DFT results

| crystal | symmetry | theory | result | experiment |
|---|---|---|---|---|
| Pr2Br5 | P21/m | r2SCAN+rVV10 shifted to the HSE06 gap | static index of refraction (electronic only) 2.33; ion-clamped dielectric constant 5.43; refractive index n (λ = 589 nm) 2.41; Δn (long-wavelength limit) 0.318; refractive-index anisotropy at 589 nm 0.951; direct optical absorption onset E_onset at 1 μm⁻¹ 1.13 eV | - |
| CsDySnI6 | P312 | r2SCAN+rVV10 shifted to the HSE06 gap | static index of refraction (electronic only) 2.06; ion-clamped dielectric constant 4.26; refractive index n (λ = 589 nm) 2.19; Δn (long-wavelength limit) 0.061; refractive-index anisotropy at 589 nm 0.098; Abbe number 10 | - |
| LaAg(SeO4)2 | P-3m1 | r2SCAN shifted to the HSE06 gap | static index of refraction (electronic only) 1.73; ion-clamped dielectric constant 2.98; refractive index n (λ = 589 nm) 1.75; Δn (long-wavelength limit) 0.054; refractive-index anisotropy at 589 nm 0.055; Abbe number 46 | - |
| Mn5SnO8 | P1 | r2SCAN+U shifted to the HSE06 gap | static index of refraction (electronic only) 2.44; ion-clamped dielectric constant 5.93; refractive index n (λ = 589 nm) 2.08; Δn (long-wavelength limit) 0.344; refractive-index anisotropy at 589 nm 0.844; direct optical absorption onset E_onset at 1 μm⁻¹ 1.32 eV | - |
| AcHI2 | R3m | r2SCAN+rVV10 shifted to the HSE06 gap | static index of refraction (electronic only) 2.14; ion-clamped dielectric constant 4.60; refractive index n (λ = 589 nm) 2.22; Δn (long-wavelength limit) 0.006; refractive-index anisotropy at 589 nm 0.009; Abbe number 21 | - |
| BaGeSe2 | Pmc2_1 | r2SCAN+rVV10 shifted to the HSE06 gap | static index of refraction (electronic only) 2.90; ion-clamped dielectric constant 8.40; refractive index n (λ = 589 nm) 3.06; Δn (long-wavelength limit) 0.489; refractive-index anisotropy at 589 nm 0.822; direct optical absorption onset E_onset at 1 μm⁻¹ 1.41 eV | - |
| TlSrLaCuO5 | P4mm | r2SCAN shifted to the HSE06 gap | static index of refraction (electronic only) 2.40; ion-clamped dielectric constant 5.76; refractive index n (λ = 589 nm) 2.62; Δn (long-wavelength limit) 0.187; refractive-index anisotropy at 589 nm 0.149; direct optical absorption onset E_onset at 1 μm⁻¹ 2.79 eV | - |
| Ba2YGaS5 | Cmc2_1 | r2SCAN+rVV10 shifted to the HSE06 gap | static index of refraction (electronic only) 2.27; ion-clamped dielectric constant 5.14; refractive index n (λ = 589 nm) 2.37; Δn (long-wavelength limit) 0.061; refractive-index anisotropy at 589 nm 0.075; direct optical absorption onset E_onset at 1 μm⁻¹ 2.84 eV | - |
| RbInBr6 | P1 | r2SCAN+rVV10 shifted to the HSE06 gap | static index of refraction (electronic only) 1.98; ion-clamped dielectric constant 3.94; refractive index n (λ = 589 nm) 2.13; Δn (long-wavelength limit) 0.628; refractive-index anisotropy at 589 nm 0.895; direct optical absorption onset E_onset at 1 μm⁻¹ 3.24 eV | - |
| CsV(SO4)2 | R-3 | r2SCAN+U shifted to the HSE06 gap | static index of refraction (electronic only) 1.65; ion-clamped dielectric constant 2.71; refractive index n (λ = 589 nm) 1.67; Δn (long-wavelength limit) 0.011; refractive-index anisotropy at 589 nm 0.014; Abbe number 41 | - |
| YBS3O12 | C2/c | r2SCAN shifted to the HSE06 gap | static index of refraction (electronic only) 1.61; ion-clamped dielectric constant 2.59; refractive index n (λ = 589 nm) 1.62; Δn (long-wavelength limit) 0.025; refractive-index anisotropy at 589 nm 0.027; Abbe number 80 | - |
| C12H8N2O5 | C2/c | r2SCAN+rVV10 shifted to the HSE06 gap | static index of refraction (electronic only) 1.90; ion-clamped dielectric constant 3.62; refractive index n (λ = 589 nm) 2.04; Δn (long-wavelength limit) 0.584; refractive-index anisotropy at 589 nm 0.788; Abbe number 6.8 | - |
| Cs2VI2Br4 | I4/mmm | r2SCAN+U+rVV10 shifted to the HSE06 gap | static index of refraction (electronic only) 2.22; ion-clamped dielectric constant 4.94; refractive index n (λ = 589 nm) 2.02; Δn (long-wavelength limit) 0.106; refractive-index anisotropy at 589 nm 0.513; direct optical absorption onset E_onset at 1 μm⁻¹ 1.42 eV | - |
| KLiCuBr3 | C2/m | r2SCAN+rVV10 shifted to the HSE06 gap | static index of refraction (electronic only) 1.73; ion-clamped dielectric constant 3.00; refractive index n (λ = 589 nm) 1.77; Δn (long-wavelength limit) 0.038; refractive-index anisotropy at 589 nm 0.040; Abbe number 29 | - |
| CeInSn2Br8 | P2/m | r2SCAN+U shifted to the HSE06 gap | static index of refraction (electronic only) 2.03; ion-clamped dielectric constant 4.10; refractive index n (λ = 589 nm) 2.11; Δn (long-wavelength limit) 0.033; refractive-index anisotropy at 589 nm 0.026; direct optical absorption onset E_onset at 1 μm⁻¹ 3.77 eV | - |
| SrErCuS3 | Cmcm | r2SCAN shifted to the HSE06 gap | static index of refraction (electronic only) 2.41; ion-clamped dielectric constant 5.80; refractive index n (λ = 589 nm) 2.54; Δn (long-wavelength limit) 0.075; refractive-index anisotropy at 589 nm 0.085; direct optical absorption onset E_onset at 1 μm⁻¹ 2.96 eV | - |
| K2NaInCl4 | P2/m | r2SCAN+rVV10 shifted to the HSE06 gap | static index of refraction (electronic only) 1.75; ion-clamped dielectric constant 3.05; refractive index n (λ = 589 nm) 1.80; Δn (long-wavelength limit) 0.009; refractive-index anisotropy at 589 nm 0.005; Abbe number 21 | - |
| CDO-type zeolite SiO2 | Cmcm | r2SCAN shifted to the HSE06 gap | static index of refraction (electronic only) 1.38; ion-clamped dielectric constant 1.90; refractive index n (λ = 589 nm) 1.39; Δn (long-wavelength limit) 0.002; refractive-index anisotropy at 589 nm 0.002; Abbe number 86 | SiO2 (amorphous): electronic permittivity 2.25; SiO2 (quartz (amethyst), P3121): size of the birefringence 0.009 (single crystal); SiO2 (quartz, P3121): refractive index 1.544 (optical frequencies) |
| AgScSe2 | P-42_1m | r2SCAN shifted to the HSE06 gap | static index of refraction (electronic only) 3.05; ion-clamped dielectric constant 9.30; refractive index n (λ = 589 nm) 3.83; Δn (long-wavelength limit) 0.060; refractive-index anisotropy at 589 nm 0.034; direct optical absorption onset E_onset at 1 μm⁻¹ 2.04 eV | - |
| Ni2Mn3Cr(PO4)6 | P1 | r2SCAN+U shifted to the HSE06 gap | static index of refraction (electronic only) 1.95; ion-clamped dielectric constant 3.82; refractive index n (λ = 589 nm) 2.19; Δn (long-wavelength limit) 0.066; refractive-index anisotropy at 589 nm 0.208; direct optical absorption onset E_onset at 1 μm⁻¹ 2.16 eV | - |
| K2LaAcTe4 | P2/m | r2SCAN shifted to the HSE06 gap+SOC | static index of refraction (electronic only) 2.40; ion-clamped dielectric constant 5.76; refractive index n (λ = 589 nm) 2.68; Δn (long-wavelength limit) 0.144; refractive-index anisotropy at 589 nm 0.247; direct optical absorption onset E_onset at 1 μm⁻¹ 2.50 eV | - |
| Sr2LaSbO6 | Fm-3m | r2SCAN shifted to the HSE06 gap | static index of refraction (electronic only) 1.88; ion-clamped dielectric constant 3.55; refractive index n (λ = 589 nm) 1.92; Abbe number 41; direct optical absorption onset E_onset at 1 μm⁻¹ 6.04 eV; calculated absorption threshold measured from the band-gap energy 0.94 eV | - |
| TlV4O8 | Cm | r2SCAN+U shifted to the HSE06 gap | static index of refraction (electronic only) 2.77; ion-clamped dielectric constant 7.69; refractive index n (λ = 589 nm) 2.37; Δn (long-wavelength limit) 0.293; refractive-index anisotropy at 589 nm 0.267; direct optical absorption onset E_onset at 1 μm⁻¹ 1.46 eV | - |
| CsMgTiF6 | Imma | r2SCAN+U shifted to the HSE06 gap | static index of refraction (electronic only) 1.47; ion-clamped dielectric constant 2.17; refractive index n (λ = 589 nm) 1.48; Δn (long-wavelength limit) 0.011; refractive-index anisotropy at 589 nm 0.010; Abbe number 74 | - |